At the RPBE on rescaled r2SCAN geometries level, a freestanding (111) thin film (t = 2.84 nm) of ScAl$_{2}$ in Fd$\bar{3}$m, #227 (atomic layers: 25, termination: Al on Sc (both surfaces), as-cut outer layer spacing: 1.64 Å) (remark: not checked against measurements) shows a per-atom excess energy E$_{exc}$ vs. bulk (0 K, extra atoms vs. Al metal) of 0.067 eV per atom and an E$_{excess}$/A$_{nominal}$ at 0 K (surplus atoms vs. metallic Al) of 0.83 J/m2.
At the ωB97M-V//ωB97X-D3(BJ) level, the product complex of the gas-phase silylation MoOF4 + SiHCl3 → MoO(SiCl3)F3 + HF (singlet) (remark: not checked against measurements) shows a relative enthalpy ΔH at 298 K (isolated reactants taken as zero) of 65.0 kJ/mol.
According to RPBE on r2SCAN geometries, one impact of a neutral 50 eV Ar atom on WSe$_{2}$ in the monolayer limit (at normal incidence, lateral offsets 1.12 Å from Se at the top and 1.16 Å from W 1.7 Å down from the top, surface at 0 K, at F$_{max}$ on the projectile) (remark: not checked against measurements; one trajectory, not a mean) has a potential energy V (zero for the slab at rest with the projectile far away) of 20.46 eV.
At the r2SCAN+rVV10//rev-vdW-DF2 level, the reaction AlH(N(CH3)3)* → AlH* + N(CH3)3* on Al/Ru-terminated RuAl(110) (remark: this method puts whole depositions too far uphill; the slab's lower magnetic state isn't used) shows an energy of reaction with all species adsorbed separately of 0.51 eV.
According to r2SCAN ΔSCF on r2SCAN+rVV10 geometries, a Cl atom (in Cl3Ta; bonded to Ta; accepting an H bond from O; one of 3 alike) of the adsorbed product of the step O-H* + O-TaCl4* → (O)2TaCl3* + HCl (earlier: TaCl5 binds at O-H and loses Cl as HCl) on amorphous Ta$_{2}$O$_{5}$ surface with OH at an areal density of 4.7 nm⁻² (adsorbate coverage of 0.79 per nm²) (remark: its lab check passed, but had no case like this; one small patch, and a learned potential made the glass; the surface is metastable, as it has a lower form; the product may have lower forms) has a Cl 2p3/2 binding energy (referenced to the vacuum level of the adsorbate-free surface, calibrated to one measured line) of 202.58 eV.
At the r2SCAN level, low-density amorphous SiO$_{2}$ with a single Ga interstitial (total cell charge +2, mean over cells of the lowest-energy site) (remark: the glass is a bond-switching model) shows a net Bader charge of Ga of 1.43 e and a M$_{tot}$ of 1 μB.
At the r2SCAN-D4//ωB97X-D3(BJ) level, the dissociative ionization channel ScCl$_{3}$(thf) + e⁻ → ScCl$_{2}$(thf)⁺ + Cl + 2 e⁻ in the gas phase (thf: tetrahydrofuran) (remark: not checked against measurements) shows a thermochemical onset at 0 K of 11.06 eV.
At the r2SCAN with HSE06 band edges level, $\mathrm{In_{Bi}}$ in Aurivillius-phase strontium bismuth tantalate in Cmc2$_{1}$, #36 (remark: a further charge may be stable) shows an upper limit of the stable charge-state range of 0.00 e.